Calculated properties

hydroxylated α-cristobalite SiO2(101) (single silanols, 4.9 OH/nm²), Ni atom (in HNiS; bonded to S, and to 2 O of the surface) of the adsorbed product of the step O-Ni(C5H5)* + H2S → O-Ni(SH)* + CpH (earlier: NiCp2 binds at O-H and loses Cp as CpH), coverage = 0.61/nm2
functional: r2SCAN ΔSCF on r2SCAN+rVV10 geometries
remark: not checked against measurements; the product may have lower forms; about the mean of a spin-split line; functionals disagree widely; less sure for a transition metal in a compound
Ni 2p3/2 CLS in the initial-state approximation, relative to Ni bonded to 4 C in an isolated Ni(CO)4 molecule: 0.31 eV